Simulation summary

Task: estimate the TASK result for a Si vacancy near the SiO2/Si(110) interface (Si side of interface 1, 8.6 Å in, site bound to 4 Si) (remark: one site in one model; the same calculation in HSE06 missed its lab check).
Answer: E(0/-1) − E_V, with E_V of Si 0.60 eV and E(-1/-2) − E_V, with E_V of Si 0.71 eV